Computed values

| formula | symmetry | case | theory | remark | result |
|---|---|---|---|---|---|
| TiNi6Si3Ge | Amm2 | - | hybrid DFT (HSE06) | - | calculated energy gap 0.00 eV |
| AlInSe2(11-20) surface | R3m | slab thickness = 7.4 Å | hybrid DFT (HSE06) | - | valence band maximum below the vacuum level 5.74 eV |
| In2IrO6(001) surface | Pnnm | slab thickness = 13.1 Å | DFT (r2SCAN) | - | WF 4.97 eV |
| AuGeP2 | I-42d | neutral P vacancy (V_{P}), 32-atom cell, μ_i = μ_i(pure element) | MS0 | doubtful: it includes the strain energy of another functional's geometry | formation enthalpy 1.30 eV |
| LaCsTe2 | R3m | - | SevenNet-0 (machine-learned potential) | - | bulk modulus K 19 GPa |
| Mo3Ta5(110) surface | P4/mmm | slab thickness = 4.5 Å | hybrid DFT (HSE06) | doubtful: it includes the strain energy of another functional's geometry | E_surf 2.88 J m-2 |
| LuNa3Cl6 | R-3 | - | DFT (PBEsol) | - | elastic stiffness coefficient c13 17.97 GPa; elastic stiffness coefficient c33 38.10 GPa; elastic stiffness coefficient c44 12.40 GPa; Voigt-Reuss-Hill Poisson ratio ν_VRH 0.309; longitudinal sound velocity v_l (polycrystalline) 3.486 km s⁻¹; transverse acoustic velocity v_T in polycrystalline form 1.833 km s⁻¹ |
| cubic Laves phase Cr2Nb | - | - | DFT-LDA | - | mean density of states in a window of roughly ±0.4 eV centred on E_F 1.124 states/eV per atom |
| Fe2SrP2(101) surface | I4/mmm | slab thickness = 3.6 Å | DFT (PBEsol) | - | ⟨d_NN⟩ 2.363 Å; film thickness measured between the outermost atomic centers 2.580 Å; minimum interatomic distance 2.188 Å |
| AlVLa3S7 | P6_3 | neutral S vacancy (Vac_{S}) (site 1 of 3), supercell of 24 atoms | DFT (r2SCAN) | not the ground state | total spin magnetic moment of the cell 6 μ_B; maximum local spin moment 2.441 μ_B |
| TiCrAgS4 | P2/m | Ni substitutional on Cr (Ni_{Cr}), on 1 of 4 sublattice sites | DFT (PBEsol) | doubtful: the moment doesn't fit the electron count, so bands are partly filled on this k-mesh | total spin magnetic moment of the cell 9.355 μ_B; maximum local spin moment 2.514 μ_B |
| FeIr4Zn | - | (110) film, about 8 Å thick | DFT (r2SCAN) | not the ground state | net magnetization 0.58 μB per atom |
| Hf2N2Se(11-20) surface | P6_3/mmc | slab thickness = 5.4 Å | hybrid DFT (HSE06) | - | electron affinity (EA) 4.66 eV |
| FrNa2AsS4 | I-42m | - | PET-MAD-S 1.6 (machine-learned potential) | - | E_form -0.95 eV/atom |
| Cu2ZnGa2Se5 | Cm | - | DFT-LDA | - | atomic volume 21.1 A^3/atom |
| NiPuC2(010) surface | Amm2 | slab thickness = 4.5 Å | rVV10 | - | WF 3.84 eV |
| NiFeCaAs2 | I-4m2 | - | PBEsol+SOC | not the ground state | calculated energy gap 0.00 eV |
| TiHf3S5Se3 | Cm | 2D slab, 2 monolayers | HSE06+D3(BJ) | - | electron effective mass 0.50 m₀ |
| Al6PdLa2 | - | (10-10)-cut slab, thickness: approx. 10 Å, indexing: ordered cell | hybrid DFT (HSE06) | - | calculated energy gap 0.00 eV |
| NaRb2As | P6_3/mmc | Te substitutional on As (Te_{As}), on 1 of 8 sublattice sites | mBEEF | doubtful: it includes the strain energy of another functional's geometry | ΔE_sub -1.07 eV |
| Al4AgYGe2 | R-3m | - | DFT (PBEsol) | - | E_form -0.30 eV/atom |
| Mo4VGe3 | C2/c | - | BEEF-vdW | - | mean density of states in a window of roughly ±0.4 eV centred on E_F 0.643 states/eV per atom |
| Co2Fe7(0001) surface | P-3m1 | slab thickness = 7.3 Å | r2SCAN+rVV10 | - | net magnetization 2.62 μB per atom |
| Al3Ag3Cu | R3 | - | EAM (force field) | - | atomic volume 16.1 A^3/atom |